DFT results

We ran DD-r²SCAN on Tc on In's site in bixbyite In2O3 (Ia-3) (in its lowest form at each charge) (remark: the supercell may bias an open shell's anisotropy; not checked against measurements) and found that its dE_f/dε_∥ ((001) biaxial strain, tension positive, charge state +1, EF = E_VBM) is 52 meV/%, its strain derivative of the defect formation energy for uniaxial stress along [110] (tensile strain positive), charge state +1, EF at the VBM, minimum over defect orientations is 13 meV/% and its max. dE_f/dε over orientations (uniaxial stress ∥ [110], tensile ε > 0, q = +1, EF = E_VBM) is 23 meV/%.